First-principles data

With GGA-PBEsol, we obtain for CoCu<sub>3</sub>NiRuW<sub>2</sub> in C2/m, #12 a net magnetic moment μ of 0.09 Bohr magnetons per atom.

With r2SCAN+SOC, we obtain for a Ta atom occupying a Hf lattice site (Ta<sub>Hf</sub>) (15-fold site) in Hf<sub>2</sub>Ni<sub>12</sub>P<sub>7</sub> in P-6, #174 (1 in 4) a N(E) within ~0.4 eV of E<sub>F</sub> of 0.430 states/eV per atom.

Calculations on Ga<sub>2</sub>GeO<sub>5</sub> in C2/c, #15 with GGA-PBEsol yield an average volume per atom of 11.1 Å3/atom.

With MGGAC, we obtain for Cu6AlSn in P-6m2 a N(E) within ~0.4 eV of E<sub>F</sub> of 0.282 states/eV per atom.